Calculated properties

slab of Si0.5Ge0.5(100)-(2×1) with each dimer atom capped by a single H and HCl subsequently added at an areal density of 0.8 nm⁻², recoil ejection of SiCl from the surface, SiCl kicked collectively along the outward normal, 1 Si–Si + 2 Si–Ge bonds to the surface, Si depth 1.93 Å below the top atom, cell area 1.22 nm², 0 K by r2SCAN (remark: Bader's method divides the host's own bonds unreliably) → Bader charge of the kicked Si (before the kick) 0.80 e, mean Bader charge of the Ge bonded to it (before the kick) 0.01 e, mean Bader charge of the Si bonded to it (before the kick) 0.19 e